We ran detailed balance with unit sticking on rev-vdW-DF2 on HfBr3 adsorbed on Si-terminated HfSi(210) (axes b < c < a) (remark: this method missed its lab check on binding energies) and found that its log10 of the desorption rate constant in s⁻¹ (200 °C) is -24.0, its log10 of the desorption rate constant in s⁻¹ (300 °C) is -16.8 and its log10 of the desorption rate constant in s⁻¹ (400 °C) is -11.7. We ran ωB97M-V//r2SCAN+rVV10 on benzotriazole adsorbed on OH-terminated amorphous Al2O3 (7.2 OH nm⁻²) (1.11 nm² cell) (remark: not checked against measurements; includes a surface proton's move; one patch of a glass that a learned potential made; the slab has a lower form) and found that its molecular adsorption energy (negative if bound) is -1.53 eV.